DFT results

- Nb2Se2ICl (Imm2): r²SCAN+rVV10 main component V_zz of the EFG tensor at I -17.6 ×10²¹ V/m², asymmetry parameter η of the I EFG tensor 0.22, magnitude of the I quadrupole coupling constant 293 MHz, highest nuclear quadrupole resonance frequency of iodine 87.1 MHz, main component V_zz of the EFG tensor at Cl -7.41 ×10²¹ V/m², asymmetry parameter η of the Cl EFG tensor 0.09
- GaAu₆Pd₂ (No. 2): r2SCAN main component V_zz of the EFG tensor at Pd 4.93 ×10²¹ V/m², asymmetry parameter η of the Pd EFG tensor 0.27, magnitude of the Pd quadrupole coupling constant 78.6 MHz, highest nuclear quadrupole resonance frequency of palladium 23.3 MHz, main component V_zz of the EFG tensor at Ga -6.53 ×10²¹ V/m², asymmetry parameter η of the Ga EFG tensor 0.40
- Ru₃Ta₂Mg (No. 123): r2SCAN main component V_zz of the EFG tensor at Mg -0.20 ×10²¹ V/m², asymmetry parameter η of the Mg EFG tensor 0.00, magnitude of the Mg quadrupole coupling constant 0.966 MHz, highest nuclear quadrupole resonance frequency of magnesium 0.290 MHz, main component V_zz of the EFG tensor at Ta 8.26 ×10²¹ V/m², asymmetry parameter η of the Ta EFG tensor 0.00
- HgNa₆F₈ (No. 225): r2SCAN main component V_zz of the EFG tensor at Na 0.174 ×10²¹ V/m², asymmetry parameter η of the Na EFG tensor 0.49, magnitude of the Na quadrupole coupling constant 0.437 MHz, highest nuclear quadrupole resonance frequency of sodium 0.227 MHz, main component V_zz of the EFG tensor at Hg 0.00 ×10²¹ V/m²
- PuMg₂Ba₃O₉ (No. 164): r2SCAN main component V_zz of the EFG tensor at Mg 0.29 ×10²¹ V/m², asymmetry parameter η of the Mg EFG tensor 0.42, magnitude of the Mg quadrupole coupling constant 1.39 MHz, highest nuclear quadrupole resonance frequency of magnesium 0.403 MHz
- Pd₅RhFe₂ (No. 55): r2SCAN main component V_zz of the EFG tensor at Fe 1.26 ×10²¹ V/m², asymmetry parameter η of the Fe EFG tensor 0.29, main component V_zz of the EFG tensor at Rh -1.47 ×10²¹ V/m², asymmetry parameter η of the Rh EFG tensor 0.30
- Rh₅Mg (No. 8): r2SCAN main component V_zz of the EFG tensor at Mg 1.13 ×10²¹ V/m², asymmetry parameter η of the Mg EFG tensor 0.28, magnitude of the Mg quadrupole coupling constant 5.44 MHz, highest nuclear quadrupole resonance frequency of magnesium 1.61 MHz
- Cu2FeGeTe4 (I-42m): r²SCAN+rVV10 main component V_zz of the EFG tensor at Ge 0.54 ×10²¹ V/m², asymmetry parameter η of the Ge EFG tensor 0.26, magnitude of the Ge quadrupole coupling constant 2.58 MHz, highest nuclear quadrupole resonance frequency of germanium 0.428 MHz, main component V_zz of the EFG tensor at Te 42.9 ×10²¹ V/m², asymmetry parameter η of the Te EFG tensor 0.07
- RbLi2Ga2(BO3)3 (P2/c): r2SCAN main component V_zz of the EFG tensor at Rb 4.38 ×10²¹ V/m², asymmetry parameter η of the Rb EFG tensor 0.62, magnitude of the Rb quadrupole coupling constant 14.1 MHz, highest nuclear quadrupole resonance frequency of rubidium 7.51 MHz, main component V_zz of the EFG tensor at Li -0.157 ×10²¹ V/m², asymmetry parameter η of the Li EFG tensor 0.52
- Rh₂Ni₆V (No. 12): r2SCAN main component V_zz of the EFG tensor at V 2.09 ×10²¹ V/m², asymmetry parameter η of the V EFG tensor 0.16, magnitude of the V quadrupole coupling constant 2.63 MHz, highest nuclear quadrupole resonance frequency of vanadium 0.562 MHz, main component V_zz of the EFG tensor at Rh -4.29 ×10²¹ V/m², asymmetry parameter η of the Rh EFG tensor 0.13
- Ti₂Se₃ (No. 163): r2SCAN main component V_zz of the EFG tensor at Se 3.24 ×10²¹ V/m², asymmetry parameter η of the Se EFG tensor 0.49
- VFeRh2 (P4/mmm): r2SCAN main component V_zz of the EFG tensor at V 1.04 ×10²¹ V/m², asymmetry parameter η of the V EFG tensor 0.00, magnitude of the V quadrupole coupling constant 1.31 MHz, highest nuclear quadrupole resonance frequency of vanadium 0.280 MHz, main component V_zz of the EFG tensor at Fe 0.28 ×10²¹ V/m², asymmetry parameter η of the Fe EFG tensor 0.00